DFT-PBEsol run on NaLi2ScP2 [P-3m1] (remark: doubtful: the gap is so narrow that the bands may be inverted) finished: electron effective mass = 0.54 mₑ
DFT-PBEsol run on SrSnS2 [Pm] (remark: doubtful: the gap is so narrow that the bands may be inverted) finished: electron effective mass = 0.10 mₑ
DFT-r2SCAN run on MgLaNS [P4/mmm] finished: electron effective mass = 0.33 mₑ
DFT-PBEsol run on Li2MgZnAs2 [P-4m2] finished: electron effective mass = 0.09 mₑ
DFT (LDA) run on Rb2HOCl [P21/m] finished: electron effective mass = 0.39 mₑ
DFT-HSE06 run on BaMgN12 [F222] finished: electron effective mass = 0.73 mₑ
DFT (LDA) run on ZrSn2S3Se3 [R3] (remark: doubtful: the gap is so narrow that the bands may be inverted) finished: electron effective mass = 0.53 mₑ
DFT (LDA) run on Pb2HgSSe2 [P3m1] finished: electron effective mass = 0.11 mₑ